Computed values

Compound, System, Theory, Remark, Vibrational frequency in the harmonic approximation [cm⁻¹]
clean Si(001)-2×1, "band of the rock of AsH2 bonded to Ge (one mode per cell) at the reacting site after the step AsH3(g) → AsH2* + H* (at neighbouring atoms of two dimers in one row (bare Ge and bare Ge)), 2.4 nm² cell", DFT-PBEsol, the product may have lower forms, 592